Calculated properties

Formula	Symmetry	Case	Theory	Remark	Result
alpha-Al2O3	R-3c	Os_{Al}, charge +2, spin 3/2, about C3 symmetry, nucleus: O with 3 Al at 1.90 to 2.07 Å and 1 Os at 1.91 Å, 1.91 Å from the atom with the most spin, mean of 3 alike	DFT-HSE06	-	¹⁷O principal hyperfine coupling constant (smallest in magnitude) 5.87 MHz; intermediate-magnitude principal value of the ¹⁷O hyperfine tensor -6.33 MHz; principal component of A(¹⁷O) with the largest absolute value -12.6 MHz; core contribution to the ¹⁷O Fermi contact term 7.05 MHz
wurtzite Al0.67Sc0.33N(0001) capacitor with Ru(0001) electrodes under short-circuit boundary conditions	-	8 cation planes thick, ordered alloy with zigzag chains of the rarer cation, hcp Ru strained to fit the film, abrupt single-domain model, with 2/3 N added for each outermost cation at its top interface	TASK on r2SCAN+rVV10 geometries	not checked against measurements	interface-averaged electron Schottky barrier in the up-polarized state minus that in the down-polarized state -0.29 eV
N2OSi2	Cmc2_1	B_{Si}-Al_{Si} complex, charge +1, spin 3/2, about C1 symmetry, nucleus: B with 1 O at 1.43 Å and 3 N at 1.54 to 1.66 Å, part of the defect, 1.59 Å from the atom with the most spin	DFT-HSE06	-	Voronoi atomic spin population ρ -0.023 electrons; spin-up minus spin-down s occupation in the atom's PAW sphere -0.008 electrons; spin-up minus spin-down p occupation in the atom's PAW sphere -0.026 electrons
Si2H6 on O-precovered Ru(10-15) (8.9 O/nm²)	-	lateral cell area: 1.35 nm²	rev-vdW-DF2	it may split as it lands; the search may have missed a lower arrangement of the layer	total net Bader charge summed over the adsorbate atoms 0.35 e; ΔΦ_ads -0.50 eV; top harmonic vibrational frequency of the adsorbed species 2179 1/cm
CNb	Fm-3m	Ta_{Nb}	PBEsol on r2SCAN geometries	not checked against measurements; the ideal crystal is unstable in this method	Ta impurity formation energy, referenced to bulk Ta and bulk Nb -0.13 eV
reaction H2* + Cl* → HCl* + H* on Ni/Si-terminated NiSi(111) precovered with 6.9 Cl per nm²	-	lateral cell area: 1.16 nm²	RPBE//rev-vdW-DF2	-	ΔE_a,app (covered − clean), with gas-phase reference states 0.87 eV
zeta-Nb2O5	-	Fe_{Nb}	DFT-r2SCAN	-	number of unpaired electrons per defect of charge +3 2; number of unpaired electrons per defect of charge 0 3; number of unpaired electrons per defect of charge -2 5; number of unpaired electrons per defect of charge -3 4
gaseous Mo(CO)4(OH2)	-	name: aquatetracarbonylmolybdenum	binary-encounter-Bethe (BEB) theory on G0W0 levels//ωB97X-D3(BJ)	not checked against measurements	total ionization cross section at an incident electron energy of 50 eV 19.9 Å²; total ionization cross section at an incident electron energy of 70 eV 21.6 Å²; total ionization cross section at an incident electron energy of 100 eV 21.5 Å²; total ionization cross section at an incident electron energy of 200 eV 17.9 Å²; total ionization cross section at an incident electron energy of 500 eV 10.9 Å²; total ionization cross section at an incident electron energy of 1000 eV 6.75 Å²
gaseous SnEt3	-	name: triethyltin	binary-encounter-Bethe (BEB) theory on G0W0 levels//ωB97X-D3(BJ)	not checked against measurements	peak position of the electron-impact ionization cross section 66 eV
gaseous ZnMe2(SMe2)	-	name: (dimethyl sulfide)dimethylzinc	binary-encounter-Bethe (BEB) theory on G0W0 levels//ωB97X-D3(BJ)	not checked against measurements	total ionization cross section at an incident electron energy of 70 eV 19.4 Å²; total ionization cross section at an incident electron energy of 100 eV 19.0 Å²; total ionization cross section at an incident electron energy of 200 eV 15.5 Å²; total ionization cross section at an incident electron energy of 500 eV 9.49 Å²; total ionization cross section at an incident electron energy of 1000 eV 5.90 Å²
clean TiN(100) surface	-	surface N atom (bonded to 5 Ti, and to W of the adsorbate; level with the adsorbate-free surface's top heavy atom) beside the adsorbed product of the step WCl5 → WCl4* + Cl*, adsorption density 0.86 nm⁻²	RPBE ΔSCF on r2SCAN+rVV10 geometries	its lab check passed, but had no case like this; may be in another magnetic state; the product may have lower forms	N 1s binding energy (referenced to the Fermi level, calibrated to one measured line) 398.01 eV; nitrogen 1s core-electron binding energy shift (ΔCEBE) from the same level in the substrate 0.79 eV
reaction Ni(Me-amd)2* + H* → Ni(Me-amd)* + HMe-amd* on Al-terminated NiAl(100)	-	HMe-amd: N,N'-dimethylacetamidine, Me-amd: N,N'-dimethylacetamidinate	RPBE//rev-vdW-DF2	a lower path, on which other bonds change too, may exist; the barrier may be far too high, as the path may not begin at the reactant's lowest pose	energy barrier measured from the isolated adsorbed reactants 1.58 eV